| Formula | Symmetry | Method | Mass density [g/cm^3] | E_hull (compound itself excluded from the hull) [meV/atom] | Cohesive energy per atom [eV atom⁻¹] | Density of states at the Fermi level [per eV per atom] |
|---|---|---|---|---|---|---|
| La3Ir2 | R-3m | r2SCAN meta-GGA | 8.40 | 44 | 5.90 | 0.66 |